Simulation summary

compound	symmetry	case	method	remark	result
solid AgCl	Fm-3m	etch reaction AgCl(s) + Hacac(g) → Ag(acac)(g) + HCl(g)	ωB97M-V//r2SCAN+rVV10	only r2SCAN+rVV10 has a lab check's verdict	overall reaction energy, normalized per atom removed 3.01 eV
gaseous GeF(dmamp)	-	name: (1-dimethylamino-2-methyl-2-propoxo)fluorogermanium	ωB97M-V//ωB97X-D3(BJ)	not checked against measurements; the ion is at best metastable; a dipole-bound anion wouldn't show in this basis	EA (adiabatic, to the rearranged anion) -0.18 eV
isolated neutral H–Ne diatomic system	-	lowest electronic state found, head-on collision, vs. center-of-mass energy	scalar-relativistic PBE0	not checked against measurements	apsis of the collision at 1 eV 1.417 angstrom; apsis of the collision at 3 eV 1.043 angstrom; apsis of the collision at 10 eV 0.667 angstrom; apsis of the collision at 30 eV 0.4728 angstrom; apsis of the collision at 100 eV 0.311 angstrom; apsis of the collision at 300 eV 0.1885 angstrom
aqueous Ge–Ge bond scission in the Ge model cluster GeHF2–GeH3 by HF	-	with 3 extra explicit water molecules and 1 M etchant, via an associative route	PBE0-D3(BJ)/SMD//B3LYP-D4	this method missed its lab check; the change with temperature is unreliable; the vibrations don't confirm a saddle; ωB97M-V's barriers for Ge and SiGe are far above those from measured etch rates	log₁₀(k_TST/s⁻¹) per bond (80 °C, [etchant] = 1 M) -12.4
[Co(NH2OH)2(H2O)4]²⁺ complex in water	-	octahedral, quartet, ligand bound by 1 O on N and 1 amine N, protonated at O on N and amine N; ligand, in any protonation state: hydroxylamine	B3LYP-D4/C-PCM with no outer waters	-	length of the O–H bond to the most positive H atom 0.971 angstrom; zero-point vibrational energy 488.3 kJ/mol; ligancy of Co 6
F on O's site in amorphous InGaZnO4 of low density (5.24 g/cm³)	-	at an O site originally bonded to Ga at 1.81 Å, Ga at 1.85 Å, Zn at 2.01 Å, Fermi level at the conduction band minimum, against ½F2 and ½O2	DFT-r2SCAN	a learned potential made the glass; not checked against measurements; one site in one model; may include the glass's own relaxation; the ion has left its site, so it's more like an interstitial near a neutral vacancy	E_f (q = -1) 1.14 eV
unsupported (010) nanosheet comprising 6 cationic layers of orthorhombic Pca21-HfO2	-	polarization axis c, lattice free to relax in plane, areas based on the as-cleaved geometry, adsorbate-free	r2SCAN+rVV10	not checked against measurements	lower principal in-plane strain from the bulk's lattice (positive if tensile) -0.69 %; higher principal in-plane strain from the bulk's lattice (positive if tensile) 1.06 %; energy gained by relaxing the in-plane lattice 4.4 meV per cation
Si dangling bond (backed by two Ge and one Si) with B in place of the Si near the interface of HfO2/SiO2 on Si0.75Ge0.25(001) strained to Si	-	Si0.75Ge0.25 side of interface 4, the lower (001) face of Si0.75Ge0.25 against SiO2, 0.6 Å in	DFT-HSE06	one site in one model; this method missed its lab check	ε(0/-1) − E_VBM, Si0.75Ge0.25 0.63 eV
one Co atom on free-standing monolayer h-BN with a single B vacancy whose 3 rim atoms are replaced by O	-	where it lands, in a periodic sheet of 71 atoms	r2SCAN+rVV10	-	highest occupied molecular orbital (HOMO) energy with respect to the vacuum on the atom's side of the sheet -3.29 eV; lowest unoccupied level relative to vacuum on the atom side -1.71 eV
amorphous In-Ga-Zn oxide (In:Ga:Zn = 3:1:1)	-	O atom (bonded to 2 In, 1 Ga and 1 Zn; 3.69 Å from the defect) at an O vacancy (charge 0; the missing O was bonded to 2 In, 1 Ga and 1 Zn; nearest metals In at 1.4 Å, Ga at 1.7 Å, Zn at 2.5 Å, In at 2.5 Å and In at 3.7 Å)	LAK on r2SCAN geometries	such values missed their lab check; a learned potential made the glass; the sign means little, as η is near 1	oxygen-17 quadrupolar coupling C_Q -1.48 MHz
homogeneous gas reaction MoOCl4 + SiCl3 → MoOCl3 + SiCl4 (abstraction route)	-	-	r2SCAN-D4//ωB97X-D3(BJ)	the same calculation in ωB97M-V missed its lab check on transition metals' reaction enthalpies	ΔH of reaction at 298 K -211.7 kJ/mol
additional potassium atom in the amorphous Zr2Al2O7 matrix	-	E_F = E_CBM − E_g/2	r2SCAN+rVV10 on r2SCAN geometries	not checked against measurements; a learned potential made the glass	energetically favored charge state 1 e
hydroxylated m-ZrO2(-111) with 4.5 × 10¹⁴ bridging OH/cm²	-	reaction [C6H6N]* + Ru(EtCp)2 → EtCp* + [C6H6N]Ru(EtCp)* (Ru(EtCp)2 = bis(ethylcyclopentadienyl)ruthenium) at a full inhibitor layer of aniline (bound by aniline + OH* → C6H6N* + H2O; 2.3 per nm²), 1.33 nm² surface unit cell, gas-phase pressure of 10 Pa	transition-state theory on rev-vdW-DF2//r2SCAN+rVV10	not checked against measurements; from a constrained structure, not a true saddle; with estimated vibrations	log10 of the first-order rate constant for reaction of the adsorbed species, in s⁻¹, at 250 °C -6.8
orthorhombic NiSi	Pnma, no. 62	S at a vacancy trap on the Si sublattice, S coordinated by 6 Ni and 2 Si, vacancy formation energy included, S from H2S releasing H2, removed Si referenced to elemental Si	PBEsol on rescaled r2SCAN geometries	not checked against measurements	solution energy without ZPE correction 1.28 eV; ΔE_sol (with r2SCAN ZPE correction) 1.19 eV
C	Fd-3m	B on C's site next to B on C's site, in its lowest form at each charge	DD-r2SCAN	-	relaxation volume for q = -1, E_F at the VBM 3.9 Å³; relaxation volume in charge state -1 with the Fermi level at the conduction band minimum 3.0 Å³; sensitivity of the defect formation energy to biaxial tensile strain in the (001) plane, charge state -1, electron chemical potential at the VBM -203 meV/%; dE_f/dε for uniaxial stress ∥ [110] (ε > 0 in tension, q = -1, E_F = E_VBM, min. over orientations) -122 meV/%; max ∂E_form/∂ε for [110] uniaxial stress, tension positive, maximum taken over orientations, charge state q = -1, ε_F = VBM -79 meV/%
amorphous Ga-Zn-O with Ga:Zn = 2:1	-	O atom (bonded to 2 Ga and 1 Zn; 3.13 Å from the defect) at an O vacancy holding one H (charge +1; as H on metal; the missing O was bonded to 2 Ga and 1 Zn; nearest metals Ga at 1.8 Å, Zn at 2.0 Å, Ga at 2.5 Å, Zn at 3.1 Å and Ga at 3.3 Å)	HSE06 on r2SCAN geometries	such values missed their lab check; a learned potential made the glass	oxygen-17 quadrupolar coupling C_Q 5.38 MHz
gaseous Mo(cod)(CO)2	-	name: dicarbonyl(1,5-cyclooctadiene)molybdenum	B2GP-PLYP-D3(BJ)//ωB97X-D3(BJ)	not checked against measurements	vertical ionisation energy (VIE) 6.75 eV; IE_ad 6.57 eV; vertical electron affinity (VEA) 0.87 eV; EA (adiabatic) 1.08 eV; E(neutral) − E(anion) at the anion's equilibrium geometry 1.41 eV
conversion of adsorbed CH3C(C)C(C)CH3 and adsorbed oxygen into adsorbed CH3C(C)C(C)CH2 and adsorbed OH on Ru(0001)	-	-	rev-vdW-DF2	not checked against measurements	reaction energy with each species adsorbed separately 0.64 eV
the gas-phase dissociative ionization e⁻ + B(allyl)Cl2 → BCl2⁺ + allyl + 2 e⁻	-	-	PBE0-D3(BJ)//ωB97X-D3(BJ)	not checked against measurements	thermochemical threshold E_th(0 K) 11.08 eV
bare bixbyite In2O3(111)	-	ligand transfer O* + SOCl2 → O-SOCl* + Cl*, which hands Cl to a top In atom (originally bonded to 5 O), 1.78 nm² cell	ωB97M-V//r2SCAN+rVV10	not checked against measurements; the ligand ends on another atom	energy of reaction, separated reactants to product -2.81 eV; ΔE (separated reactants → product, best site) -3.11 eV
TaN/o-Hf0.5Zr0.5O2/TaN stack in short circuit ((001)-oriented Pca2_1 film, Ta-terminated (111) electrodes)	-	8 cation planes thick, ordered alloy, rock-salt TaN strained to fit the film, abrupt single-domain model, polarization counted from cubic fluorite, polarized from bottom to top, with one O vacancy in the outermost layer at the bottom interface, one per 79 Å², neutral cell, planes counted from the interface that the polarization points away from	r2SCAN+rVV10	not checked against measurements; an electrode reconstructed	LDOS at E_F (cation plane 7) 0.0089 per eV per cation; LDOS at E_F (cation plane 8) 0.20 per eV per cation
orthorhombic Ni2Si (0 0 1)	Pnma, no. 62	outer planes as cut: Ni/Si/Ni/Ni at depths of 0.0/0.4/1.0/1.7 Å, axes: 5.0 × 3.7 × 7.0 Å	optB88-vdW//rev-vdW-DF2	not checked against measurements	specific surface energy 2.09 J/m²
gas-phase dissociative electron attachment e⁻ + As(OMe) → As⁻ + OCH3	-	-	CCSD(T)//ωB97X-D3(BJ)	not checked against measurements	thermochemical threshold E_th(0 K) 1.93 eV
α-quartz SiO2	-	N–C complex (N_O–C_O), charge 0, C1 symmetry, local vibrational mode: the 2nd highest of 2, shared by the defect's C and N, in a phonon gap	PBEsol at r2SCAN's lattice	its lab check passed, but had no case like this	harmonic vibrational frequency 933 cm^-1